Computed values

Task: estimate the r2SCAN + spin-orbit coupling result for In5 Ti2 (P4/mbm, #127).
Answer: orbital magnetic moment of titanium with spins along c -0.019 μ_B and orbital magnetic moment of titanium with spins along the a axis -0.027 μ_B

Q: What does r2SCAN + spin-orbit coupling give for Co1 Pd9 Pt2 (P4/mmm, #123)?
A: The orbital magnetic moment of platinum with spins along c is 0.138 μ_B and the orbital magnetic moment of platinum with spins along the a axis is 0.176 μ_B.

Task: estimate the r2SCAN + spin-orbit coupling result for Co2 Cr1 Ti3 (Cmmm, #65).
Answer: orbital magnetic moment of chromium with spins along c -0.002 μ_B and Cr orbital magnetic moment (spin quantization axis along b) -0.005 μ_B

Task: estimate the r2SCAN + spin-orbit coupling result for Fe1 Ga1 Mo2 N1 (P4/mmm, #123).
Answer: Mo orbital magnetic moment (spin quantization axis along [110]) 0.010 μ_B and Fe orbital magnetic moment (spin quantization axis along [110]) 0.037 μ_B

Task: estimate the r2SCAN + spin-orbit coupling result for P1 Pd1 Ti1 (P-62m, #189).
Answer: orbital magnetic moment of titanium with spins along c 0.002 μ_B and orbital magnetic moment of titanium with spins along the a axis 0.002 μ_B

Task: estimate the r2SCAN + spin-orbit coupling result for Zr2CrCo3 (R-3m).
Answer: orbital magnetic moment of zirconium with spins along c -0.020 μ_B, orbital magnetic moment of zirconium with spins along the a axis -0.018 μ_B and orbital magnetic moment of chromium with spins along the a axis -0.007 μ_B

Q: What does r2SCAN + spin-orbit coupling give for Al2 C1 Fe2 Y1 (P4/mmm, #123)?
A: The Fe orbital magnetic moment (spin quantization axis along [110]) is 0.044 μ_B.

Task: estimate the r2SCAN + spin-orbit coupling result for CrMnB (C2/m).
Answer: m<sub>orb</sub>(Cr) for M ∥ [0.43 0 1] -0.005 μ_B, m<sub>orb</sub>(Mn) for M ∥ [0.43 0 1] 0.018 μ_B, m<sub>orb</sub>(Cr) for M ∥ [1 0 0.23] -0.007 μ_B and m<sub>orb</sub>(Mn) for M ∥ [1 0 0.23] 0.013 μ_B

Task: estimate the r2SCAN + spin-orbit coupling result for Mn2MoAl (P4/mmm).
Answer: orbital magnetic moment of manganese with spins along c 0.013 μ_B, orbital magnetic moment of molybdenum with spins along c 0.013 μ_B, orbital magnetic moment of aluminum with spins along c -0.003 μ_B, orbital magnetic moment of manganese with spins along the a axis 0.012 μ_B, orbital magnetic moment of molybdenum with spins along the a axis 0.011 μ_B and orbital magnetic moment of aluminum with spins along the a axis -0.001 μ_B

Task: estimate the r2SCAN + spin-orbit coupling result for B2 Mn1 Ru5 Y2 (P4/mbm, #127).
Answer: orbital magnetic moment of manganese with spins along c 0.021 μ_B, orbital magnetic moment of boron with spins along c -0.001 μ_B, orbital magnetic moment of manganese with spins along the a axis 0.024 μ_B and orbital magnetic moment of boron with spins along the a axis -0.002 μ_B

Q: What does r2SCAN + spin-orbit coupling give for Al5 Fe1 (Pmma, #51)?
A: The Fe orbital magnetic moment (spin quantization axis along b) is 0.019 μ_B and the orbital magnetic moment of iron with spins along c is 0.017 μ_B.

Q: What does r2SCAN + spin-orbit coupling give for Fe1 Ni2 Si1 (P4/mmm, #123)?
A: The orbital magnetic moment of iron with spins along c is 0.046 μ_B and the orbital magnetic moment of iron with spins along the a axis is 0.029 μ_B.

Task: estimate the r2SCAN + spin-orbit coupling result for Co1 Ge2 Y2 (C2/m, #12).
Answer: m<sub>orb</sub>(Co) for M ∥ [1 0 −0.84] 0.076 μ_B

Task: estimate the r2SCAN + spin-orbit coupling result for Ca1 Mn1 O1 Se1 (Cmc2<sub>1</sub>, #36).
Answer: orbital magnetic moment of manganese with spins along c 0.009 μ_B and Mn orbital magnetic moment (spin quantization axis along b) 0.006 μ_B

Q: What does r2SCAN + spin-orbit coupling give for WMnPt4 (P4/mmm)?
A: The orbital magnetic moment of manganese with spins along c is 0.038 μ_B and the orbital magnetic moment of manganese with spins along the a axis is 0.034 μ_B.

Q: What does r2SCAN + spin-orbit coupling give for C14 HfFe<sub>2</sub> (P6<sub>3</sub>/mmc, #194)?
A: The orbital magnetic moment of hafnium with spins along c is -0.043 μ_B and the orbital magnetic moment of hafnium with spins along the a axis is -0.045 μ_B.

Q: What does r2SCAN + spin-orbit coupling give for Ca1 Fe2 Ge2 (C2/m, #12)?
A: The Fe orbital magnetic moment (spin quantization axis along b) is 0.061 μ_B, the Ge orbital magnetic moment (spin quantization axis along b) is 0.002 μ_B, the m<sub>orb</sub>(Fe) for M ∥ [0.58 0 1] is 0.060 μ_B and the m<sub>orb</sub>(Ge) for M ∥ [0.58 0 1] is 0.003 μ_B.

Task: estimate the r2SCAN + spin-orbit coupling result for Al3 Ge2 Hf3 Mn1 (P-62m, #189).
Answer: Mn orbital magnetic moment (spin quantization axis along [210]) 0.012 μ_B, orbital magnetic moment of hafnium with spins along c -0.017 μ_B and orbital magnetic moment of manganese with spins along c 0.022 μ_B

Q: What does r2SCAN + spin-orbit coupling give for HfMnRh6 (P4/mmm)?
A: The orbital magnetic moment of manganese with spins along c is 0.024 μ_B and the orbital magnetic moment of manganese with spins along the a axis is 0.023 μ_B.

Task: estimate the r2SCAN + spin-orbit coupling result for B2 Co1 Mn2 (P4/mbm, #127).
Answer: orbital magnetic moment of manganese with spins along c 0.013 μ_B and orbital magnetic moment of manganese with spins along the a axis 0.011 μ_B

Task: estimate the r2SCAN + spin-orbit coupling result for Fe1 Pt1 Rh1 Ta1 (Pmmm, #47).
Answer: orbital magnetic moment of iron with spins along the a axis 0.057 μ_B, orbital magnetic moment of rhodium with spins along the a axis -0.003 μ_B and orbital magnetic moment of platinum with spins along the a axis 0.012 μ_B

Task: estimate the r2SCAN + spin-orbit coupling result for Li2FeGaO4 (P2/m).
Answer: Fe orbital magnetic moment (spin quantization axis along b) 0.015 μ_B and m<sub>orb</sub>(Fe) for M ∥ [−0.10 0 1] 0.016 μ_B

Task: estimate the r2SCAN + spin-orbit coupling result for Fe3Rh (Immm).
Answer: orbital magnetic moment of rhodium with spins along the a axis 0.065 μ_B and orbital magnetic moment of rhodium with spins along c 0.059 μ_B

Task: estimate the r2SCAN + spin-orbit coupling result for Al1 Cr1 Ga2 O6 (R3, #146).
Answer: m<sub>orb</sub>(Cr) for M ∥ [−0.67 −0.36 1] -0.023 μ_B and m<sub>orb</sub>(Cr) for M ∥ [−0.01 1 0] -0.023 μ_B

Q: What does r2SCAN + spin-orbit coupling give for As1 Te1 V1 (Immm, #71)?
A: The orbital magnetic moment of vanadium with spins along the a axis is 0.001 μ_B, the orbital magnetic moment of arsenic with spins along the a axis is -0.002 μ_B, the orbital magnetic moment of tellurium with spins along the a axis is 0.003 μ_B, the m<sub>orb</sub>(V) for M ∥ [0 0.36 1] is -0.021 μ_B, the m<sub>orb</sub>(As) for M ∥ [0 0.36 1] is 0.002 μ_B and the m<sub>orb</sub>(Te) for M ∥ [0 0.36 1] is 0.007 μ_B.

Task: estimate the r2SCAN + spin-orbit coupling result for Mn1 S2 Sc2 Se2 (Cm, #8).
Answer: Mn orbital magnetic moment (spin quantization axis along b) 0.009 μ_B and m<sub>orb</sub>(Mn) for M ∥ [−0.02 0 1] 0.009 μ_B

Task: estimate the r2SCAN + spin-orbit coupling result for Al1 Fe8 Ta2 Ti1 (P3m1, #156).
Answer: orbital magnetic moment of titanium with spins along c -0.042 μ_B, orbital magnetic moment of aluminum with spins along c -0.003 μ_B, orbital magnetic moment of titanium with spins along the a axis -0.040 μ_B and orbital magnetic moment of aluminum with spins along the a axis -0.005 μ_B

Task: estimate the r2SCAN + spin-orbit coupling result for Sc2Co3Ru (P63/mmc).
Answer: orbital magnetic moment of scandium with spins along c -0.011 μ_B, orbital magnetic moment of ruthenium with spins along c 0.052 μ_B and orbital magnetic moment of scandium with spins along the a axis -0.012 μ_B

Q: What does r2SCAN + spin-orbit coupling give for Mn1 Te6 Ti3 (R-3, #148)?
A: The orbital magnetic moment of manganese with spins along c is 0.021 μ_B, the orbital magnetic moment of tellurium with spins along c is 0.001 μ_B, the orbital magnetic moment of manganese with spins along the a axis is 0.039 μ_B and the orbital magnetic moment of tellurium with spins along the a axis is 0.005 μ_B.

Task: estimate the r2SCAN + spin-orbit coupling result for Ag1 La1 Mn1 Si2 (I-4m2, #119).
Answer: orbital magnetic moment of manganese with spins along c 0.005 μ_B and orbital magnetic moment of manganese with spins along the a axis 0.008 μ_B

Q: What does r2SCAN + spin-orbit coupling give for MgCoSn4 (P4/mmm)?
A: The orbital magnetic moment of cobalt with spins along c is 0.070 μ_B and the orbital magnetic moment of cobalt with spins along the a axis is 0.077 μ_B.

Q: What does r2SCAN + spin-orbit coupling give for ScHfCo2 (P4/mmm)?
A: The orbital magnetic moment of scandium with spins along c is -0.015 μ_B, the orbital magnetic moment of scandium with spins along the a axis is -0.009 μ_B and the orbital magnetic moment of hafnium with spins along the a axis is -0.020 μ_B.